r2SCAN gives PtMgBa3O6 [No. 167] a per cent change in a-axis length for a unit-cell volume change of 1 per cent of 0.34 and a percent c-axis strain at 1% volumetric strain of 0.32.

r2SCAN+rVV10 predicts that SbSe [No. 164] has a per cent change in a-axis length for a unit-cell volume change of 1 per cent of 0.09 and a percent c-axis strain at 1% volumetric strain of 0.82.

r2SCAN+rVV10 predicts that BaSb2 [No. 11] has a per cent change in a-axis length for a unit-cell volume change of 1 per cent of 0.21, a relative change in lattice constant b (%) for a volume expansion of 1% of 0.17 and a percent c-axis strain at 1% volumetric strain of 0.57.

r2SCAN+rVV10 gives chromium trioxide [No. 40] a per cent change in a-axis length for a unit-cell volume change of 1 per cent of 0.09, a relative change in lattice constant b (%) for a volume expansion of 1% of 0.56 and a percent c-axis strain at 1% volumetric strain of 0.36.

r2SCAN gives NASICON-type sodium titanium phosphate a per cent change in a-axis length for a unit-cell volume change of 1 per cent of 0.21 and a percent c-axis strain at 1% volumetric strain of 0.57.

r2SCAN+rVV10 gives SbTe [No. 164] a per cent change in a-axis length for a unit-cell volume change of 1 per cent of 0.13 and a percent c-axis strain at 1% volumetric strain of 0.73.

r2SCAN gives Ba3GeO5 [R3m] a per cent change in a-axis length for a unit-cell volume change of 1 per cent of 0.30 and a percent c-axis strain at 1% volumetric strain of 0.41.

r2SCAN predicts that TiVN2 [P4/mmm] has a per cent change in a-axis length for a unit-cell volume change of 1 per cent of 0.34 and a percent c-axis strain at 1% volumetric strain of 0.32.

r2SCAN predicts that InGa7O12 [P-1] has a per cent change in a-axis length for a unit-cell volume change of 1 per cent of 0.37, a relative change in lattice constant b (%) for a volume expansion of 1% of 0.39 and a percent c-axis strain at 1% volumetric strain of 0.27.

r2SCAN gives Nb3SiC [No. 63] a per cent change in a-axis length for a unit-cell volume change of 1 per cent of 0.31, a relative change in lattice constant b (%) for a volume expansion of 1% of 0.44 and a percent c-axis strain at 1% volumetric strain of 0.26.

r2SCAN predicts that alpha-gallium fluoride has a per cent change in a-axis length for a unit-cell volume change of 1 per cent of 0.51 and a percent c-axis strain at 1% volumetric strain of -0.02.

r2SCAN gives Ba2LaBiO6 [C2/m] a per cent change in a-axis length for a unit-cell volume change of 1 per cent of 0.34, a relative change in lattice constant b (%) for a volume expansion of 1% of 0.38 and a percent c-axis strain at 1% volumetric strain of 0.25.

r2SCAN gives In3Zr [No. 139] a per cent change in a-axis length for a unit-cell volume change of 1 per cent of 0.31 and a percent c-axis strain at 1% volumetric strain of 0.38.

r2SCAN+rVV10 predicts that AuK2Sb [No. 63] has a per cent change in a-axis length for a unit-cell volume change of 1 per cent of 0.38, a relative change in lattice constant b (%) for a volume expansion of 1% of 0.06 and a percent c-axis strain at 1% volumetric strain of 0.57.

r2SCAN predicts that Zn3InAlO6 [R3m] has a per cent change in a-axis length for a unit-cell volume change of 1 per cent of 0.35 and a percent c-axis strain at 1% volumetric strain of 0.29.

r2SCAN gives tetragonal yttrium disilicide (remark: In frozen waves, with the same functional and other k-points, the mode nearest to the one at 298 cm⁻¹ lies at 273, so that frequency is doubtful) a per cent change in a-axis length for a unit-cell volume change of 1 per cent of 0.37 and a percent c-axis strain at 1% volumetric strain of 0.25.

r2SCAN+rVV10 gives tantala [No. 12] a per cent change in a-axis length for a unit-cell volume change of 1 per cent of 0.28, a relative change in lattice constant b (%) for a volume expansion of 1% of 0.33 and a percent c-axis strain at 1% volumetric strain of 0.39.

r2SCAN gives Co3B [Pnma] (remark: In frozen waves, with the same functional and other k-points, the mode nearest to the one at 370i cm⁻¹ lies at 170i, so that frequency is doubtful; In frozen waves, with the same functional and other k-points, the mode nearest to the one at 61 cm⁻¹ lies at 76, so that frequency is doubtful) a per cent change in a-axis length for a unit-cell volume change of 1 per cent of 0.34, a relative change in lattice constant b (%) for a volume expansion of 1% of 0.30 and a percent c-axis strain at 1% volumetric strain of 0.36.

r2SCAN gives In2PdSr [No. 63] a per cent change in a-axis length for a unit-cell volume change of 1 per cent of 0.02, a relative change in lattice constant b (%) for a volume expansion of 1% of 0.67 and a percent c-axis strain at 1% volumetric strain of 0.31.

r2SCAN+rVV10 gives LaInTe2 [Amm2] a per cent change in a-axis length for a unit-cell volume change of 1 per cent of 0.33, a relative change in lattice constant b (%) for a volume expansion of 1% of 0.33 and a percent c-axis strain at 1% volumetric strain of 0.34.

r2SCAN predicts that Mg4Sb2O9 [P-3c1] has a per cent change in a-axis length for a unit-cell volume change of 1 per cent of 0.32 and a percent c-axis strain at 1% volumetric strain of 0.37.

r2SCAN predicts that wollastonite-1A (calcium metasilicate) has a per cent change in a-axis length for a unit-cell volume change of 1 per cent of 0.35, a relative change in lattice constant b (%) for a volume expansion of 1% of 0.26 and a percent c-axis strain at 1% volumetric strain of 0.41.

r2SCAN gives Ir2TbGe2 [No. 129] a per cent change in a-axis length for a unit-cell volume change of 1 per cent of 0.35 and a percent c-axis strain at 1% volumetric strain of 0.29.

r2SCAN predicts that NbRuO4 [No. 109] has a per cent change in a-axis length for a unit-cell volume change of 1 per cent of 0.28 and a percent c-axis strain at 1% volumetric strain of 0.43.

r2SCAN predicts that rutile GeO2 [P42/mnm] has a per cent change in a-axis length for a unit-cell volume change of 1 per cent of 0.42 and a percent c-axis strain at 1% volumetric strain of 0.15.

r2SCAN gives Al5W [No. 182] a per cent change in a-axis length for a unit-cell volume change of 1 per cent of 0.35 and a percent c-axis strain at 1% volumetric strain of 0.29.

r2SCAN predicts that alpha-diplatinum silicide has a per cent change in a-axis length for a unit-cell volume change of 1 per cent of 0.27 and a percent c-axis strain at 1% volumetric strain of 0.47.

r2SCAN+U gives Mn(SeO3)2 [P21/c] a per cent change in a-axis length for a unit-cell volume change of 1 per cent of 0.08, a relative change in lattice constant b (%) for a volume expansion of 1% of 0.72 and a percent c-axis strain at 1% volumetric strain of 0.20.

r2SCAN+rVV10 predicts that ordered In0.5Ga0.5As [No. 122] has a per cent change in a-axis length for a unit-cell volume change of 1 per cent of 0.33 and a percent c-axis strain at 1% volumetric strain of 0.34.

r2SCAN+U predicts that MnSr2TeO6 [No. 87] has a per cent change in a-axis length for a unit-cell volume change of 1 per cent of 0.36 and a percent c-axis strain at 1% volumetric strain of 0.28.

r2SCAN predicts that In4IrBa [No. 51] has a per cent change in a-axis length for a unit-cell volume change of 1 per cent of 0.33, a relative change in lattice constant b (%) for a volume expansion of 1% of 0.17 and a percent c-axis strain at 1% volumetric strain of 0.50.

r2SCAN gives indium(I) tetrafluoroborate [No. 62] a per cent change in a-axis length for a unit-cell volume change of 1 per cent of 0.17, a relative change in lattice constant b (%) for a volume expansion of 1% of 0.34 and a percent c-axis strain at 1% volumetric strain of 0.49.